r²SCAN molecular dynamics predicts that one impact of a neutral 50 eV Ar atom on amorphous SiO2 with fluorine, reconstructed (incident at 30° from the normal, on a line that passes 1.22 Å from F at the top and 0.88 Å from O 3.1 Å below the top, slab at 0 K) (remark: one trajectory, not a mean; a learned potential made the glass) has a greatest recoil energy of any of the slab's F atoms of 3.65 eV.